Computed values

r2SCAN run on amorphous InGaZnO4 with a low mass density of 4.75 g cm⁻³, Ga atom (bonded to 4 O; 3.15 Å from the defect) at interstitial H (charge -1; as H on metal; nearest metals Ga at 1.6 Å, In at 2.9 Å, Zn at 2.9 Å, In at 3.1 Å and Zn at 3.1 Å) (remark: not checked against measurements; a learned potential made the glass; the structure isn't a minimum in HSE06; usually not the lowest form at this charge; includes a lasting rearrangement of the glass; without the cell's charged background, about 0.2 eV higher per unit of positive charge; with the core hole its sign may differ) finished: Ga 1s binding energy shift in the initial-state approximation, relative to the Ga mean in the pristine film = -0.30 eV, initial-state Ga 1s core-level shift (CLS) from the same atom's binding energy in the pristine structure = -0.07 eV